When Mn substituting for Fe in Sr3HfFe2O9 in P-3m1 (1 in 6) is calculated with DFT-r2SCAN, the cell parameter a is 5.541 Å, the unit cell dimension c is 6.813 Å, the mean distance between the dopant and its 6 nearest neighbours is 1.912 Å and the relative variation of the volume per atom is -0.098 %.
When Li3Ag4Au4 in Cm is calculated with OFR2 (remark: doubtful: it includes the strain energy of another functional's geometry), the mixing enthalpy with respect to C2/m Li3Au8 and C2/m Li3Ag8 is -38.41 meV per atom.
When Cs2AgAs in Cmcm is calculated with DFT-HSE06, the calculated energy band gap is 1.68 eV.
We ran DFT-PBEsol on La14InSn in P4/mmm, tetragonal and found that its DOS within ~0.4 eV of E_F is 1.297 states/eV per atom.